| Compound | System | Theory | Remark | Bader charge of the molecule [e] | Bond length in the molecule [Å] | Largest displacement of an atom of the glass [Å] | Strain energy of the glass [eV] |
|---|---|---|---|---|---|---|---|
| amorphous GeSe | one N2 molecule, at one cell's lowest site, centred 3.34 Å from the nearest atom of the undisturbed glass, closest contact N to Ge 3.35 Å, at rest | r2SCAN+rVV10 | a learned potential made the glass | -0.05 | 1.113 | 0.19 | 0.02 |